First-principles data

Compound & Symmetry & System & Functional & Result \\
\hline
orthorhombic Ga2 In2 P3 Sb1 & Amm2 & (010) biaxial strain, ε = +1% & DFT (PBEsol) & longest P bond length in the first coordination shell 2.607 Å; εzz (z normal to the (010) plane) -0.623 % \\
TaNb3As2P2 & Pmm2 & - & r2SCAN meta-GGA & longest P bond length in the first coordination shell 2.570 Å \\
orthorhombic WP₂ & - & (100) biaxial strain, ε = +1% & DFT (PBE) & longest P bond length in the first coordination shell 2.183 Å; εzz (z normal to the (100) plane) -0.629 % \\